HSEsol gives La replacing Y (La_Y) in Mg2YPd4Al (space group R-3m) (1 in 4) a density of states within about 0.4 eV of the Fermi level of 0.323 states/eV per atom.

HSE06 gives P replacing N (P_N) in CrNbCN (space group P4/mmm) (1 in 8) a density of states within about 0.4 eV of the Fermi level of 0.276 states/eV per atom, a net spin moment of the cell of 0.000 μB and a largest spin moment on one atom of 2.793 μB.

HSE06 predicts that W substituting for V in VPt4 (space group C2/m) (1 in 6) has a density of states within about 0.4 eV of the Fermi level of 0.783 states/eV per atom.

HSE06 gives Cl replacing S (Cl_S) (6-fold site) in Sc6ZrS8 (space group Fm-3m) (1 in 32) a density of states within about 0.4 eV of the Fermi level of 0.387 states/eV per atom.

SCAN predicts that Sc6As2PSb2Bi (space group C2/m) has a density of states within about 0.4 eV of the Fermi level of 0.210 states/eV per atom.

SOGGA predicts that YbGa2Al2 (space group I4/mmm) has a density of states within about 0.4 eV of the Fermi level of 0.326 states/eV per atom.

MS1 predicts that La2Ni2GeSi (space group P-6m2) has a density of states within about 0.4 eV of the Fermi level of 0.884 states/eV per atom.

r2SCAN+SOC gives a neutral Zr-site vacancy (V_Zr) in ordered Hf0.75Zr0.25C (space group Pm-3m) (32-atom cell) (remark: doubtful: the cell's symmetry or starting geometry may have kept it from a lower structure) a density of states within about 0.4 eV of the Fermi level of 0.228 states/eV per atom.

r2SCAN predicts that Ag replacing Au (Ag_Au) (5-fold site) in La2IrAu3Ga4 (space group C222) (1 in 9) has a density of states within about 0.4 eV of the Fermi level of 0.531 states/eV per atom.

HSE03 gives Na substituting for Ir in NbIr (space group P4/mmm) (1 in 16) a density of states within about 0.4 eV of the Fermi level of 0.615 states/eV per atom.

LDA predicts that Ba2LuWO6 (space group Fm-3m) has a density of states within about 0.4 eV of the Fermi level of 0.289 states/eV per atom.

PBEsol predicts that NbNi2Al5 (space group C2/m) has a density of states within about 0.4 eV of the Fermi level of 0.328 states/eV per atom.

HSE06 gives Co replacing Fe (Co_Fe) (14-fold site) in Fe4Al3B2 (space group P4/mmm) (1 in 16) a density of states within about 0.4 eV of the Fermi level of 0.129 states/eV per atom.

r2SCAN predicts that Co replacing Ni (Co_Ni) in Zr5NiSb3 (space group P63/mcm) (1 in 4) has a density of states within about 0.4 eV of the Fermi level of 0.636 states/eV per atom.

r2SCAN gives ordered Hf0.25Ti0.75Ge0.5Si1.5 (space group C2) a density of states within about 0.4 eV of the Fermi level of 0.328 states/eV per atom.

HSE06 predicts that Hf substituting for Ti in Ti2Co3Si (space group P63/mmc) (1 in 12) has a density of states within about 0.4 eV of the Fermi level of 0.573 states/eV per atom.

r2SCAN gives Si replacing Al (Si_Al) in Hf2Al (space group I4/mcm) (25% Si) a density of states within about 0.4 eV of the Fermi level of 0.867 states/eV per atom.

WC predicts that V2Co (space group I4/mcm) has a density of states within about 0.4 eV of the Fermi level of 1.214 states/eV per atom.

HSE06 predicts that K replacing Sr (K_Sr) (site 2 of 2) in Sr2CuSi (space group R3m) (1 in 26) has a density of states within about 0.4 eV of the Fermi level of 0.517 states/eV per atom.

PBEsol predicts that Zn replacing Ag (Zn_Ag) in TbAgCu4 (space group F-43m) (1 in 4) has a density of states within about 0.4 eV of the Fermi level of 1.479 states/eV per atom, a spin polarisation near the Fermi level of -69.29 %, a net spin moment of the cell of 23.9 μB and a largest spin moment on one atom of 5.923 μB.

r2SCAN predicts that S replacing As (S_As) in NiAs-type aluminum arsenide (space group P63/mmc) (1 in 18) (remark: doubtful) has a density of states within about 0.4 eV of the Fermi level of 0.104 states/eV per atom.

HSE12s predicts that a neutral Ga-on-Pt antisite defect (Ga_Pt) in Zr4PtGa3 (space group Pmm2) (32-atom cell) has a density of states within about 0.4 eV of the Fermi level of 0.562 states/eV per atom.

r2SCAN+SOC predicts that Se replacing N (Se_N) in Hf3Zn3N (space group Fd-3m) (1 in 4) has a density of states within about 0.4 eV of the Fermi level of 0.534 states/eV per atom.

HSE06 gives a neutral Pt-on-Rh antisite defect (Pt_Rh) in YScRhPt (space group P4mm) (32-atom cell) a density of states within about 0.4 eV of the Fermi level of 0.453 states/eV per atom.